We ran transition-state theory on rev-vdW-DF2//r²SCAN+rVV10 on the reaction O-[C3H9Si]* + Al(iBu)3 → O-Al(iBu)2* + [C3H9Si]iBu (Al(iBu)3 = triisobutylaluminium) at a full inhibitor layer of (dimethylamino)trimethylsilane (bound by SiMe3(NMe2) + H* → SiC3H9* + C2H7N; 2.8 per nm²) on OH-terminated amorphous SiO2 (4.1 OH nm⁻²) (10 Pa gas pressure, 1.45 nm² cell) (remark: not checked against measurements; from a constrained structure, not a true saddle; one patch of a glass that a learned potential made; the slab has a lower form; with estimated vibrations) and found that its log10 of the site-normalized net reaction rate in s⁻¹ at 150 °C, with competing channels neglected is -24.6, its log10 of the site-normalized net reaction rate in s⁻¹ at 250 °C, with competing channels neglected is -20.7 and its log10 of the site-normalized net reaction rate in s⁻¹ at 350 °C, with competing channels neglected is -17.9.
When the reaction Hf(MeCp)2Me2 → C14H19Hf* + H* (by C-H scission; Hf(MeCp)2Me2 = dimethylbis(methylcyclopentadienyl)hafnium) on bare Ru(0001) (1.57 nm² cell) is calculated with rev-vdW-DF2//r²SCAN+rVV10 (remark: not checked against measurements), the E(adsorbed products) − E(separated reactants), with the surface annealed is -2.66 eV.
When H2 adsorbed on a full inhibitor layer of ethanol (bound by EtOH + OH* → C2H5O* + H2O; 4.7 per nm²) on OH-terminated amorphous Ta2O5 (4.7 OH nm⁻²) (1.27 nm² periodic slab model) is calculated with transition-state theory on rev-vdW-DF2//r²SCAN+rVV10 (remark: r2SCAN+rVV10 missed its lab check on layers' densities and losses; one patch of a glass that a learned potential made; the slab has a lower form), the base-10 logarithm of the rate constant for desorption of the intact molecule in s⁻¹ at 150 °C is 12.9, the base-10 logarithm of the rate constant for desorption of the intact molecule in s⁻¹ at 250 °C is 12.9, the base-10 logarithm of the rate constant for desorption of the intact molecule in s⁻¹ at 350 °C is 12.8 and the base-10 logarithm of the rate constant for desorption of the intact molecule in s⁻¹ at 450 °C is 12.8.
When the reaction Hf(NMe2)4 → C8H23HfN4* + H* (by C-H scission; Hf(NMe2)4 = tetrakis(dimethylamido)hafnium) at a full inhibitor layer of (dimethylamino)trimethylsilane (bound by SiMe3(NMe2) → SiC5H14N* + ½ H2; 2.0 per nm²), less one molecule per cell, on bare Rh(111) (0.99 nm² cell, gas at 10 Pa) is calculated with transition-state theory on optB88-vdW//r²SCAN+rVV10 (remark: not checked against measurements; its electronic state is in doubt; r2SCAN+rVV10's magnetism here may be an artefact; with estimated vibrations), the activation energy for reaction out of the adsorbed state from the Arrhenius equation at 250 °C is 0.32 eV, the lg(k/s⁻¹) for the reaction starting from the adsorbed state, 250 °C is 5.4, the log10 kr (reverse reaction, kr in s⁻¹) at 250 °C is 6.8 and the log10 of the reaction probability at 250 °C is -1.9.
When the reaction Hf(NMe2)4 → Hf(NMe2)3* + NMe2* (Hf(NMe2)4 = tetrakis(dimethylamido)hafnium) at a full inhibitor layer of ethanol (bound by EtOH → C2H5O* + H*; 5.1 per nm²), less one molecule per cell, on bare C54-TiSi2(001) (1.57 nm² cell) is calculated with r²SCAN+rVV10 (remark: not checked against measurements; a lower path may exist; from a constrained structure, not a true saddle; the slab has a lower form), the energy of the transition state with respect to the separated reactants is 0.48 eV, the activation barrier from the adsorbed state is 1.31 eV and the transition-state destabilization by the inhibitor (positive if raised), inhibited minus uninhibited surface at their respective best sites is 3.30 eV.
When Mo(CO)6 adsorbed on a full inhibitor layer of iodoethane (bound by EtI → C2H5* + I*; 1.7 per nm²), less one molecule per cell, on pristine TiN(100) (10 Pa gas pressure, 1.78 nm² cell) is calculated with transition-state theory on r²SCAN+rVV10 (remark: not checked against measurements; its electronic state is in doubt; with estimated vibrations), the log10 of the equilibrium fractional coverage by the intact molecule at 250 °C, ignoring reactions is -0.7.
We ran transition-state theory on r²SCAN+rVV10 on the reaction O-H* + HfCl4 → O-HfCl3* + HCl at a full inhibitor layer of benzotriazole (bound by benzotriazole + OH* → C6H4N3* + H2O; 4.2 per nm²) on OH-terminated amorphous HfO2 (6.7 OH nm⁻²) (10 Pa gas pressure, 1.19 nm² cell) (remark: not checked against measurements; one patch of a glass that a learned potential made; with estimated vibrations) and found that its log10 of the prefactor of the reaction from the adsorbed state in s⁻¹ at 250 °C is 13.1.
We ran ωB97M-V//r²SCAN+rVV10 on the reaction [C6H5N]H* + ZnEt2 → [C6H5N]ZnEt* + C2H6 (ZnEt2 = diethylzinc) at a full inhibitor layer of aniline (bound by aniline + OH* → C6H6N* + H2O; 4.5 per nm²), less one molecule per cell, on OH-terminated amorphous Al2O3 (7.2 OH nm⁻²) (1.11 nm² periodic slab model) (remark: not checked against measurements; an unconfirmed saddle; crowded by its periodic images; one patch of a glass that a learned potential made; the slab has a lower form) and found that its activation barrier from the adsorbed state is 1.50 eV.
When the reaction MoOF3* + H2 → MoHOF2* + HF on wurtzite CoO(0001) with 5.7 bridging OH per nm² (a model of cobalt's native oxide), carrying the product of MoOF4 → MoOF3* + F* (1.40 nm² periodic slab model) is calculated with optB88-vdW//r²SCAN+rVV10 (remark: not checked against measurements; the precursor's own reaction is doubtful; this method nearly closes the oxide's gap), the reaction energy including product desorption, relative to the separated reactants is 1.57 eV and the ΔEr for non-interacting reactants going to non-interacting products, with the surface annealed is 1.22 eV.
When the reaction C4H7O2* → C4H7O* + O* at a full inhibitor layer of butanoic acid (bound by nPrCOOH → C4H7O2* + ½ H2; 6.1 per nm²) on Cu (111), bare (1.48 nm² periodic slab model) is calculated with rev-vdW-DF2//r²SCAN+rVV10 (remark: r2SCAN+rVV10 missed its lab check on layers' densities and losses), the energy barrier to reaction is 2.19 eV.
We ran r²SCAN+rVV10 on the reaction MoCl5 → MoCl4* + Cl* at a full inhibitor layer of butanethiol (bound by BuSH → C4H9S* + ½ H2; 6.1 per nm²) on W (110), bare (1.48 nm² periodic slab model) (remark: not checked against measurements; the inhibitors move aside, over an unknown barrier; the top may be a constrained point on the way into the layer) and found that its energy of the transition state with respect to the separated reactants is 1.73 eV and its transition-state destabilization by the inhibitor (positive if raised), inhibited minus uninhibited surface at their respective best sites is 8.49 eV.
We ran rev-vdW-DF2//r²SCAN+rVV10 on the reaction Ru(tmm)(CO)3 → Ru(CO)3* + tmm* (Ru(tmm)(CO)3 = tricarbonyl(trimethylenemethane)ruthenium) on Mo(110)-(2×1)-O (0.5 ML, threefold hollow sites) (1.12 nm² periodic slab model) (remark: r2SCAN+rVV10 missed its lab check on barriers; a lower, reacted state exists; crowded by its periodic images) and found that its activation barrier from the adsorbed state is 0.48 eV.
We ran r²SCAN+rVV10 on H2 adsorbed on a full inhibitor layer of trimethoxy(propyl)silane (bound by Si(nPr)(OMe)3 → SiC6H15O3* + ½ H2; 1.8 per nm²) on bare Pt(111) (1.67 nm² cell) and found that its shortest H–H distance between the molecule and the surface is 2.17 angstrom and its net charge of the adsorbed molecule by Bader charge analysis is -0.01 e.
When H2 adsorbed on disordered RuO2 layer on Ru(0001), with 3.8 OH per nm² (a model of ruthenium's native oxide), carrying the product of O-H* + MoOF4 → O-MoOF3* + HF (1.57 nm² periodic slab model) is calculated with rev-vdW-DF2//r²SCAN+rVV10 (remark: not checked against measurements; its electronic state is in doubt; one patch of a glass that a learned potential made), the energy change on adsorption of the intact molecule (negative if bound) is -0.08 eV.
We ran HSE06-D3(BJ)//r²SCAN+rVV10 on the reaction O-[C3H9Si]* + MoO2Cl2 → O-MoOCl2(O[C3H9Si])* at a full inhibitor layer of (dimethylamino)trimethylsilane (bound by SiMe3(NMe2) + H* → SiC3H9* + C2H7N; 2.8 per nm²) on hydroxylated (0001) face of hexagonal wurtzite ZnO with OH in bridging positions at 5.6 groups per nm² (1.44 nm² periodic slab model) (remark: not checked against measurements; other bonds change too; the polar slab has an unscreened field) and found that its ΔE, separated reactants → adsorbed products is -1.53 eV.
We ran transition-state theory on optB88-vdW//r²SCAN+rVV10 on the reaction Hf(NMe2)4 → Hf(NMe2)3* + NMe2* (Hf(NMe2)4 = tetrakis(dimethylamido)hafnium) at a full inhibitor layer of butanethiol (bound by BuSH → C4H9S* + H*; 4.4 per nm²), less one molecule per cell, on bare NiSi(010) surface, indexed in Pnma with b as the shortest axis (10 Pa gas pressure, 1.13 nm² cell) (remark: not checked against measurements; crowded by its periodic images; from a constrained structure, not a true saddle; the reference layer relaxed to a lower form; the slab has a lower form; with estimated vibrations) and found that its lg(k/s⁻¹) for the reaction starting from the adsorbed state, 250 °C is -27.2.